First-principles data

According to HSE06 hybrid DFT, rock-salt PbTe has a calculated minimum direct band gap of 1.260 eV. When PbTe (Fm-3m) is measured, the smallest direct gap is 0.32 eV (rocksalt, 300 K).

At the r2SCAN meta-GGA level, a nanosheet of In4TeSeS2 shows a calculated minimum direct band gap of 1.809 eV.

According to HSE06 hybrid DFT, AlGa2SbAs2 [P3m1] (+2% biaxial strain in the (10-10) plane) (remark: doubtful: the step to a band edge, which was taken from another method's bands, may not hold here) has a calculated minimum direct band gap of 0.168 eV.

According to r2SCAN0, CdZnTe2 [P-4m2] has a calculated minimum direct band gap of 2.798 eV.